Computed values

PtSc4GeO [Cmcm, orthorhombic] by r²SCAN => absolute value of eQV_zz/h at the oxygen nucleus 1.72 MHz, max. NQR freq. (O) 0.516 MHz
RhPt2O6 [C2/m, monoclinic] by HSE => size of the largest magnetic moment inside any rhodium atomic sphere 0.55 μB
Cr3C [Cmcm, orthorhombic] by r²SCAN => density of states at the Fermi level 0.74 per eV per atom
GaCu3Ge [Pmmn, orthorhombic] by r²SCAN => ε′(633 nm) -20, absorptive part ε2 of the complex permittivity for 633 nm light 24